Simulation summary

Task: estimate the HSE result for rhombohedral MnGe4S2Se3 (R3m) (remark: not the ground state).
Answer: net magnetic moment μ 0.50 μ_B/atom

Task: estimate the TASK result for zincblende gallium(III) nitride (at 3 GPa).
Answer: calculated minimum direct band gap 2.843 eV
When GaN (zincblende, F-43m) at ambient pressure is measured, the band gap is 3.28 eV (0 K).

Q: What does MVS give for triclinic ordered Ba1.5Sr0.5HfSe0.5S3.5 (P1)?
A: The calculated energy gap is 3.46 eV.

Task: estimate the r²SCAN result for rhombohedral ZnCo2Ba2 (R-3m).
Answer: enthalpy of formation 0.05 eV/atom

Task: estimate the MACE-MPA-0+D3(BJ) (machine-learned potential) result for zincblende aluminium arsenide (F-43m) (-1% biaxial strain in the (111) plane).
Answer: energy relative to the unstrained structure 2.446 meV atom⁻¹ and mean in-plane stress σ∥ (positive = tensile) -1.736 GPa

Q: What does HSE give for trigonal HgCd2Te3 (P3m1)?
A: The calculated energy gap is 0.84 eV.

Task: estimate the GGA-PBEsol result for RbPBr6 (C2/m) (+3% biaxial strain in the (001) plane).
Answer: lowest ω_opt(Γ) (< 0 if imaginary) 23.08 1/cm

Q: What does GW (G0W0 from PBEsol) give for cubic GaFe (Pm-3m)?
A: The calculated energy gap is 0.00 eV.

Task: estimate the r²SCAN result for Al2Se3 (Cc) (-2% biaxial strain in the (001) plane) (remark: without LO-TO splitting).
Answer: highest phonon wavenumber at q = 0 (without LO–TO splitting) 431 1/cm

Q: What does PET-OMat-S (machine-learned potential) give for CoNiSn4 (R-3m)?
A: The lowest ω_opt(Γ) (< 0 if imaginary) is 70.97 1/cm.

Q: What does PET-OMAD-S (machine-learned potential) give for tetragonal PtIrMo (I4mm)?
A: The lowest ω_opt(Γ) (< 0 if imaginary) is 103.3 1/cm.

Task: estimate the CHGNet 0.3.0 (machine-learned potential) result for YNbO4 (P2/c) (+2.4% uniaxial strain along [100], other dimensions held).
Answer: energy relative to the unstrained structure 5.517 meV atom⁻¹ and axial stress under uniaxial loading (tensile positive) 5.656 GPa